Calculated properties

1. amorphous InGaZnO4 of low density (5.53 g/cm³), O atom (neighbours Ga at 1.84 Å (which has 4 O), Zn at 2.05 Å (4 O), Zn at 2.14 Å (4 O), Zn at 2.21 Å (5 O)), defect-free, quenched sample 5, 1 eV broadening, energy scale calibrated to ZnO's measured peak: r2SCAN with a full core hole (remark: not checked against measurements; a learned potential made the glass) peak cross-section of the O K-edge absorption (the only peak) 0.92 Mb